SiH3Cl adsorbed on Si-terminated NiSi2(111) precovered with 9.5 Cl per nm², 1.15 nm² cell by RPBE//rev-vdW-DF2 (remark: the same calculation in rev-vdW-DF2 missed its lab check on clean surfaces; the surface itself rearranges) → E_ad (negative = bound) 0.12 eV, weakening of adsorption relative to the clean surface (positive if weaker) -0.02 eV
interstitial O near the a-Al2O3/a-In3GaZn2O8 interface, on the a-Al2O3 side, 1.3 Å from interface 1, bonds: 2 O at charge +2, 3 Al at charge -2 by r2SCAN meta-GGA (remark: one site in one model; shallow levels aren't counted; includes a wider rearrangement of the stack; the defect moves or rebonds away from this site; its depth differs with its charge) → stable charge state at the VBM of amorphous In3GaZn2O8 1 e, stable charge state at the CBM of amorphous In3GaZn2O8 -2 e
4H-carborundum, Al dopant on a C site, 4H, Al on the C(h) site, off-center (interstitial–vacancy-like), q = +4, 1 unpaired electron, 1×10²⁰ cm⁻³, no free-carrier scattering, direction-averaged by r²SCAN + T-matrix and Boltzmann transport (remark: this method missed its lab check on dopants that give free carriers; the defect's scattering is probably a little low; leaves out scattering by the defect's spin or reorientation; rough, as its electronic state depends on the k-points) → κ_lat(200 K) 196 W/m·K, κ_lat(400 K) 98.0 W/m·K, κ_lat(600 K) 70.7 W/m·K
solid Ru(thd)3, disordered molecular solid treated as ordered, C2/c symmetry, primitive cell of 4 formula units, packing assumed from the corresponding scandium compound by rev-vdW-DF2 → mean distance between bonded ruthenium and oxygen atoms 2.001 angstrom, shortest intermolecular C···H distance 2.68 angstrom, shortest intermolecular H···H distance 2.17 angstrom, shortest intermolecular C···C distance 3.41 angstrom, shortest intermolecular Ru···C distance 4.36 angstrom
amorphous In-Ga-Zn oxide (In:Ga:Zn = 4:1:1), O atom (bonded to 3 In; 3.61 Å from the defect) at an O vacancy (charge 0; the missing O was bonded to 3 In; nearest metals In at 1.5 Å, In at 2.3 Å, In at 2.8 Å, In at 3.8 Å and In at 3.9 Å) by r2SCAN meta-GGA (remark: not checked against measurements; a learned potential made the glass; includes a lasting rearrangement of the glass; with the core hole its sign may differ) → initial-state O 1s binding energy relative to the average for oxygen in the defect-free film -0.33 eV, initial-state O 1s core-level shift (CLS) from the same atom's binding energy in the pristine structure 0.22 eV
free-standing (100) slab of polar orthorhombic (Pca21) Hf0.5Zr0.5O2 with 6 cation layers, polar axis c, Hf and Zr in alternate planes, 1×2 cell, bare, doped with 1 La for Hf and 1 F for O per 51 Å² cell, dopants in the outermost cation layer at the face with the lower vacuum level before doping by r²SCAN+rVV10 (remark: not checked against measurements; the doped film is only metastable) → mean change on doping in the bond vectors of cation layer 1, counted from the face with the higher vacuum level before doping 0.00 angstrom, mean change on doping in the bond vectors of cation layer 2, counted from the face with the higher vacuum level before doping 0.01 angstrom, mean change on doping in the bond vectors of cation layer 3, counted from the face with the higher vacuum level before doping 0.01 angstrom, mean change on doping in the bond vectors of cation layer 4, counted from the face with the higher vacuum level before doping 0.03 angstrom, mean change on doping in the bond vectors of cation layer 5, counted from the face with the higher vacuum level before doping 0.12 angstrom, mean change on doping in the bond vectors of cation layer 6, counted from the face with the higher vacuum level before doping 0.32 angstrom
molybdenum monocarbide (space group P-6m2, #187), Au_i migration by PBEsol on r²SCAN geometries (remark: not checked against measurements) → activation energy for migration within the (001) plane 2.49 eV, upper-bound activation energy for migration in three dimensions 3.84 eV, formation energy of the highest transition state for Au migration, referenced to bulk Au 13.64 eV, E_int − E_min, with E_int for the true interstitial and E_min for the lowest-energy form, on a host site 2.07 eV, migration barrier for purely interstitial diffusion, without occupying a host lattice site 4.26 eV
zinc-blende aluminium antimonide, S dopant on a Sb site, +1 charge state, excluding phonon scattering by free carriers by r²SCAN + T-matrix and Boltzmann transport (remark: this method missed its lab check on dopants that give free carriers; the defect's scattering is probably a little low) → defect density required to reduce the lattice thermal conductivity by 10% at 300 K 4.3e+18 cm^-3, defect density required to reduce the lattice thermal conductivity by 50% at 300 K 9.6e+19 cm^-3
ionizing electron–Cr(CO)5(PF3) collision producing Cr(CO)4(PF3) + CO⁺ + 2e in the gas phase by ωB97M-V//ωB97X-D3(BJ) (remark: not checked against measurements) → thermochemical threshold at 0 K 15.92 eV
second saddle point on the path by which water cleaves the Si–O bond of the SiGe model compound SiH(GeH3)2-OH in aqueous solution, 3 further explicit waters, in pure water, associative path; at this point: Si-O breaks and 2 H transfers by B3LYP-D4/C-PCM → distance between the central Si and the leaving O 1.810 angstrom, modulus of the imaginary frequency ω_i 596 1/cm
Ni substituting for Ir at the Σ5 (310)[001] symmetric tilt grain boundary in IrAl with the CsCl structure, one solute per 0.85 nm² of boundary area by RPBE (remark: not checked against measurements) → solute binding energy at the most stable site relative to a substitutional site in bulk IrAl, negative if bound -0.26 eV
ZrF3 on aluminum-terminated D0₂₃-structured ZrAl3(110) by detailed balance with unit sticking on RPBE//rev-vdW-DF2 (remark: the same calculation in rev-vdW-DF2 missed its lab check on binding energies) → log10 k_des (s⁻¹) at 200 °C -1.9, log10 k_des (s⁻¹) at 300 °C 1.5, log10 k_des (s⁻¹) at 400 °C 3.9
amorphous gallium-zinc oxide (1:5 Ga:Zn), Ga atom (bonded to 4 O; 2.90 Å from the defect) at an O vacancy (charge +2; the missing O was bonded to 1 Ga and 3 Zn; nearest metals Zn at 2.2 Å, Zn at 2.4 Å, Zn at 2.8 Å, Ga at 2.9 Å and Ga at 3.1 Å) by LAK on r²SCAN geometries (remark: such values missed their lab check; a learned potential made the glass; includes a lasting rearrangement of the glass) → ⁷¹Ga quadrupole coupling constant (C_Q) -15.5 MHz
clean (110) surface of RuAl, Ru atom (bonded to 7 C, and to 2 Al and Ru of the surface) of intact adsorbed (2,4-dimethylpentadienyl)(ethylcyclopentadienyl)ruthenium, surface coverage 1.00 nm⁻² by PBEsol ΔSCF on r²SCAN+rVV10 geometries (remark: its lab check passed, but had no case like this; partly dissociated, with a bond stretched by over 18%; its calibration, in a metal, may not carry over; less sure for a transition metal in a compound) → binding energy of the Ru 3d5/2 photoemission line (zero at the Fermi level, calibrated using one measured line) 279.81 eV
diamond(111), with one H on each top C atom, after replacing 1.1 H per nm² by F, 0.88 nm² cell by r²SCAN+rVV10 → total number of ruptured back bonds in the cell 0
SiMe3Cl adsorbed on fluorinated α-Al2O3(0001), with 5.1 terminal F and 5.1 bridging F per nm², adsorbed as the whole molecule, 0.73 per square nanometre by r²SCAN+rVV10 → shortest Cl-Al bond length between adsorbate and surface 2.37 angstrom, largest change in Si–Cl bond distance upon adsorption 0.119 angstrom, largest change in Si–C bond distance upon adsorption -0.015 angstrom
bare CoSi2(111), ending in a Si-Co-Si trilayer, surface Co atom (bonded to 7 Si, and to I of the adsorbate; 0.5 Å below the adsorbate-free surface's top heavy atom; one of 2 alike) beside intact adsorbed TiI4, coverage 0.91 per nm² by r²SCAN ΔSCF on r²SCAN+rVV10 geometries (remark: its lab check passed, but had no case like this; partly dissociated, with a bond stretched by over 18%; at best metastable, as a reacted form is lower) → Co 2p3/2 chemical shift referenced to the substrate's own Co 2p3/2 line -0.21 eV, initial-state term of ΔE_B(Co 2p3/2) relative to the substrate line -0.07 eV, Co 2p3/2 XPS shift due to final-state effects, measured from the substrate's own peak -0.14 eV
hydroxylated SnO2(110) surface of rutile carrying 4.7 terminal plus 4.7 bridging OH per nm², surface O atom (bonded to 2 Sn, and to Ga of the adsorbate; 0.7 Å below the adsorbate-free surface's top heavy atom; one of 2 alike) beside the adsorbed product of the step O-H* + O-GaMe2* → (O)2GaMe* + CH4 (earlier: GaMe3 binds at O-H and loses Me as CH4), surface coverage 0.78 nm⁻² by HSE06 ΔSCF on r²SCAN+rVV10 geometries (remark: its lab check passed, but had no case like this; the product may have lower forms) → binding energy E_b of the oxygen 1s level with respect to the vacuum level of the surface without adsorbates (calibrated to one measured line) 535.42 eV, O 1s chemical shift referenced to the substrate's own O 1s line -0.61 eV
phosphorus-doped oxide (PSG) with 1 P per 8 Si (Si32P4O74 cell), reaction P=O + H2 → P(H)-OH of one molecule with one P=O bond, one 1.45 Å P=O double bond chosen for a low-energy product, attacked P bonded to 4 O, the doubly bonded O bonded to 1 P by PBE0-D3(BJ) on r²SCAN+rVV10 geometries (remark: the glass is a bond-switching model) → calculated E_g(Γ) before the molecule arrives 7.32 eV, calculated cell bandgap at the Γ point with the molecule adjacent, prior to reaction 7.40 eV, calculated band gap E_g of the simulation cell (Γ point, product) 7.61 eV
clean AlAs(001) with a c(4×4)β surface reconstruction, reaction P2(g) → P2* (adsorption of a growth species), 1.28 nm² supercell by RPBE//r²SCAN+rVV10 (remark: not checked against measurements; a bond of the slab itself opens) → E_adsorption (negative means bound) -0.10 eV
[Pt(C10H12N2O8)]²⁻ dianion in the aqueous phase, square planar, singlet, ligand bound by 2 amine N and 2 carboxyl O; ligand, in any protonation state: ethylenediaminetetraacetate by ωB97M-V/SMD//B3LYP-D4 with 12 explicit outer waters → total intrinsic atomic orbital (IAO) charge on the outer waters -0.69 e
TiAlN2 (space group I41/amd), C migration by the interstitial mechanism, at rest C takes a site of N and pushes that atom out, in the fastest direction, within the (001) plane, under 1 bar each of CH4 and H2, as if the solution stayed dilute and no compound formed by PBEsol + harmonic transition-state theory on rescaled r²SCAN geometries and vibrations (remark: not checked against measurements) → log₁₀ of the permeability Φ (atoms m⁻¹ s⁻¹) at 100 °C -77.7, log₁₀ of the permeability Φ (atoms m⁻¹ s⁻¹) at 400 °C -30.9, log₁₀ of the permeability Φ (atoms m⁻¹ s⁻¹) at 800 °C -9.0
the reaction SiH3Cl* → SiH2Cl* + H* on Si-terminated tetragonal MoSi2(112) precovered with 16.9 F per nm², 1.24 nm² cell by RPBE//rev-vdW-DF2 (remark: the layer has a lower arrangement that the search missed; the surface itself rearranges; the layer rearranges into a higher form than its reference, and a lower one may exist; may include a further rebuilding of the surface) → E_TS relative to the gas-phase reactant 2.67 eV
InGaZnO4 glass, reaction Zn-O + H2 → Zn-H + H-O of one molecule with one Zn-O bond, at a single typical bond 1.99 Å long, where the attacked zinc has 4 Zn–O bonds and the leaving oxygen has 3 O–Zn and 1 O–In bonds, the reacting one at 107°, 108° and 126° to the others by transition-state theory on r²SCAN+rVV10 (remark: not checked against measurements; a learned potential made the glass; other bonds change too; the search is unsure in glasses with a metal; reducing the cations instead may be far more favourable; no tunnelling or back reaction) → log₁₀ of the elementary-step rate constant in s⁻¹ once the molecule has reached the bond, at 400 °C 7.7, log10 of the number of reactions per bond per second at 400 °C when equilibrated with the gas at 1 bar -5.0, log₁₀ of the elementary-step rate constant in s⁻¹ once the molecule has reached the bond, at 900 °C 9.9, log10 of the number of reactions per bond per second at 900 °C when equilibrated with the gas at 1 bar 0.0